{"compound": "substitutional B on Si sites at the (114)[1-10] symmetric tilt grain boundary of C11b-MoSi2", "system": "Si-site substitution at the loosest site, GB area per solute 0.81 nm²", "method": "r²SCAN", "remark": "not checked against measurements; the solute relaxes over 1 Å off that site", "segregation energy from a substitutional site in bulk MoSi2 (negative if bound) [eV]": -0.69}
{"compound": "a-SiO2 with 4.1 surface OH sites per nm²", "system": "gain peak (mostly the O-H stretch of hydrogen-bonded OH bonded to Si; the higher in wavenumber of 2 such) in the infrared difference spectrum (after less before, reacting groups only, field normal to the surface, 20 cm-1 line width) of the step O-H* + Si(nPr)(OMe)3 → O-Si(nPr)(OMe)2* + MeOH, in-plane cell area of 1.5 nm²", "method": "r²SCAN+rVV10", "remark": "not checked against measurements; one small patch, and a learned potential made the glass; the product may have lower forms", "infrared intensity gained (per cell, as that of one line of the same height) [km/mol]": 330}